According to r2SCAN+rVV10, Ge2Sb2S2Te3 (space group R3m, no. 160) has a calculated bandgap of 0.53 eV.
According to HSE03+SOC, Sn3SiO8 (space group C2/m) has a calculated bandgap of 3.00 eV.
According to HSE06+D3, S (space group Cmme, no. 67) has a calculated bandgap of 1.86 eV. As measured, S (Fddd) has a band gap of 2.5 eV.
At the HSE06 level, Cd2YSnN (space group P4/mmm, no. 123) shows a calculated bandgap of 0.00 eV.